First-principles data

RuNiSi4 (P4/mmm), Mn substituting for Ru, 1 in 4; PBE; substitutional energy: 0.62 eV
Co2B (I4/mcm), (101) surface, 8.1 Å film; LDA; E_vac − E_F: 4.76 eV
ordered AlP₀.₄As₀.₆ (R3m), Si_Al center (site 3 of 5), 1 out of 15; PBEsol+D3(BJ); calculated maximum gap around the Fermi energy: 1.135 eV; calculated HOMO-LUMO gap: 0.000 eV
ZnSnN2 (R3m), (11-20) surface, 5.1 Å film; PET-OMat-S (machine-learned potential); specific surface energy: 1.27 J/m²
RhCo₄ (I4/m), (1 1 0) surface, d_slab = 11.9 Å; PBEsol; mean nearest-neighbour distance: 2.410 angstrom; slab thickness d between the centres of the outermost atoms: 10.81 angstrom; minimum interatomic distance: 2.351 angstrom
AgCuS₂ (P2₁/c), (0 1 0) surface, d_slab = 9.5 Å; PBEsol (remark: doubtful: it includes the strain energy of another functional's geometry); specific surface energy: 0.99 J/m²
Sn₂GeSSe₅ (Cm), nanosheet, 3 ML; PBE+D3(BJ); cleavage energy: 0.40 J/m²
Al₂CO (P6̄m2), (112̄0) surface, d_slab = 5.1 Å; PBE; VBM depth below vacuum: 4.81 eV
ScVBr₆ (P3̄1m), Mg_Sc center, 1 out of 6; rVV10; lattice constant a: 6.503 angstrom; length of lattice vector c: 6.380 angstrom; mean distance between the dopant and its 6 nearest neighbours: 2.674 angstrom; relative change in mean atomic volume: -0.464 %
Mo6C5 (C2/m); SevenNet-l3i5 (machine-learned potential); bulk modulus K: 251 GPa
Ti₂HfCN₂ (I4/mmm); r2SCAN; density of states N(E) averaged over approximately E_F ± 0.4 eV: 0.355 states/eV per atom
SiCO4 (C2221), Al substituting for Si, 1 in 4; PBEsol; lattice constant a: 6.340 angstrom; lattice parameter b: 6.366 angstrom; length of lattice vector c: 6.267 angstrom; mean distance between the dopant and its 4 nearest neighbours: 1.752 angstrom; relative change in mean atomic volume: 3.340 %